{"compound": "SnGeSe2", "space_group": "Cm, #8", "method": "r2SCAN+rVV10", "ΔHf [eV per atom]": -0.22}